TiTaAl6 (space group C2/m) (+2% biaxial strain in the (001) plane, other dimensions held) was studied in DFT (PBEsol), where its avg. NN distance r$_{NN}$ equals 2.725 Å, its minimum first-shell distance around Ti equals 2.716 Å and its d$_{max}$ from Ti to its first coordination shell equals 2.929 Å.
Within PBE0@PBE, a sheet of Bi2Te2Se (+1.6% biaxial strain in its plane) is found to have an electron affinity of 4.35 eV.
VNb$_{3}$Se$_{6}$ (space group P6$_{3}$22) (+1.5% uniaxial strain along [1-100]) was studied in DFT (PBEsol), where its density of electronic states g(E) within roughly 0.4 eV on either side of the Fermi level equals 0.209 states/eV per atom, its spin polarization P close to the Fermi level equals 61.89 %, its largest atomic spin magnetic moment equals 1.750 Bohr magnetons, its elastic strain energy equals 1.966 meV/atom and its σ (uniaxial, tension positive) equals 2.278 GPa.
Within DFT (PBEsol), RhCo (space group P-6m2) is found to have a net spin moment of 0.95 μB per atom.
ordered K$_{0.5}$Na$_{0.5}$Br (space group P$\bar{3}$m1) (on the lattice of KAgBr2) was studied in DFT-LDA, where its electron band mass equals 0.32 m₀.
4H-Ag (space group P6$_{3}$/mmc) was studied in DFT (PBE), where its C$_{13}$ equals 65.10 GPa, its C$_{33}$ equals 154.7 GPa and its C$_{44}$ equals 26.50 GPa.
Within DFT (PBEsol), ordered Hf$_{0.5}$Zr$_{0.5}$O$_{2}$ (space group P$\bar{4}$m2) (at 4 GPa) is found to have a unit-cell parameter a of 3.551 Å, a c lattice constant of 5.107 Å, a theoretical density of 8.606 g cm⁻³ and an avg. NN distance r$_{NN}$ of 2.066 Å.
Within hybrid DFT (HSE06), a sheet of Ge2Sb2S5 is found to have an E$_{vac}$ − E$_{VBM}$ of 5.79 eV.
Within PET-MAD-S 1.6 (machine-learned potential), ordered In$_{0.4}$Ga$_{0.4}$Al$_{0.2}$As (space group Imm2) (+1.2% biaxial strain in the (001) plane) is found to have an elastic strain energy of 1.984 meV/atom and an average of the two in-plane principal stresses (tension taken as positive) of 1.045 GPa.
Within DFT (r2SCAN), Al$_{2}$In$_{2}$S$_{5}$O (space group C2) (+2% uniaxial strain along [100]) is found to have a mean atomic volume of 18.1 A^3/atom.
AlScLa$_{2}$O$_{6}$ (space group I4/m) (+2% biaxial strain in the (001) plane) was studied in DFT (PBEsol), where its mean atomic volume equals 12.2 A^3/atom.
Within MACE-MPA-0 (machine-learned potential), Ir2Ni2GeSi (space group P-6m2) is found to have a C$_{44}$ of 68.36 GPa.
Within rSCAN, Si$_{2}$CGe (space group Cm) (+2% biaxial strain in the (010) plane) is found to have a computed VBM–CBM gap of 0.00 eV.
w-BN (space group P63mc) was studied in DFT (PBEsol), where its unit-cell parameter a equals 2.540 Å, its c lattice constant equals 4.202 Å, its theoretical density equals 3.510 g cm⁻³, its avg. NN distance r$_{NN}$ equals 1.559 Å and its d$_{min}$(B–any atom) equals 1.559 Å. Experiment gives it a = 2.55, c = 4.215 Å (wurtzite (B4), X-ray powder diffraction) and a density of 3.49 g/cm³ (wurtzite, 296 K).
Within DFT (PBEsol), ordered CaZr$_{0.5}$Ti$_{0.5}$O$_{3}$ (space group Amm2) is found to have a theoretical density of 4.031 g cm⁻³, an avg. NN distance r$_{NN}$ of 1.983 Å, a unit-cell parameter a of 7.830 Å, a b-axis lattice constant of 5.627 Å, a c lattice constant of 5.895 Å and an average of the 5 shortest interatomic distances from the Ca site of 2.469 Å.
TaVO$_{4}$ (space group R$\bar{3}$m) was studied in DFT (r2SCAN) (remark: without LO-TO splitting), where its top zone-centre optical mode equals 698 cm⁻¹.